BEEF-vdW gives AuLi in Pmma (remark: doubtful: it relaxed to a cell whose proportions differ from the given one's by over 8%) a density of states within about 0.4 eV of the Fermi level of 0.228 states/eV per atom and a highest zone-centre vibration of the computed cell of 332.2 cm⁻¹.
DFT-PBEsol gives AuAgBr6 in P312 an energy of formation of -0.21 eV per atom.
N12 predicts that ScInS2 in P6_3/mmc (-4.5% biaxial strain in the (0001) plane) (remark: doubtful) has a calculated smallest direct gap of 1.496 eV.
DFT-PBEsol gives Pt2IBr3 in P1 a lowest optical phonon at the zone centre (negative if imaginary) of 28.89 cm⁻¹.
mBEEF gives RuIrO4 in Cmmm a volume of 10.5 Å³ per atom.
SOGGA predicts that Ti2Ag3 in C2/m has an energy of formation of 0.08 eV per atom.
TASK gives SnCd4Se2Te3 in R3m a density of states within about 0.2 eV of the Fermi level of 0.121 states/eV per atom.
DFT (r2SCAN) gives GaAlIn3BAs6 in Cm an energy of formation of -0.26 eV per atom.